Computed values

HSE06 (partly with r²SCAN force constants) + T-matrix and Boltzmann transport predicts that substitutional Mg on the Si site in 4H-carborundum (4H structure, k site of the Si sublattice, defect charge -2, phonon-carrier scattering excluded, isotropic average) (remark: the same calculation in r2SCAN missed its lab check on dopants that give free carriers; the defect's scattering is probably a little low) has a threshold defect concentration (lowering the lattice thermal conductivity at 300 K by 10%) of 1.5e+19 cm⁻³ and a threshold defect concentration (lowering the lattice thermal conductivity at 300 K by 50%) of 3.2e+20 cm⁻³.
r²SCAN + T-matrix and Boltzmann transport gives Er on Ga's site in ZnInGaO4 [R3m] (ordered model, neutral, averaged over directions) (remark: this method missed its lab check; the real, disordered material conducts heat much less well) a threshold defect concentration (lowering the lattice thermal conductivity at 300 K by 10%) of 4e+19 cm⁻³.
HSE06 (partly with r²SCAN force constants) + T-matrix and Boltzmann transport gives substitutional Bi on the Ga site in zinc-blende gallium monoarsenide (charge state q = 0) (remark: the same calculation in r2SCAN missed its lab check; from a small supercell, whose images affect the defect strongly) a threshold defect concentration (lowering the lattice thermal conductivity at 300 K by 10%) of 2.5e+18 cm⁻³ and a threshold defect concentration (lowering the lattice thermal conductivity at 300 K by 50%) of 6.3e+19 cm⁻³.
HSE06 (partly with r²SCAN force constants) + T-matrix and Boltzmann transport predicts that substitutional Fe on the Ge site in zinc-blende GeSi (ordered structure, charge state -1, 1 unpaired electron, free-carrier scattering neglected) (remark: the same calculation in r2SCAN missed its lab check on dopants that give free carriers; leaves out scattering by the defect's spin or reorientation; rough, as its electronic state depends on the k-points; the real, disordered material conducts heat much less well) has a threshold defect concentration (lowering the lattice thermal conductivity at 300 K by 10%) of 5.1e+17 cm⁻³ and a threshold defect concentration (lowering the lattice thermal conductivity at 300 K by 50%) of 1.6e+19 cm⁻³.